Calculated properties

At the the RPA on formation and cohesion (on PBEsol's orbitals) level, half-Heusler ZrPdSn shows a cohesive energy in the random-phase approximation of 5.10 eV atom⁻¹.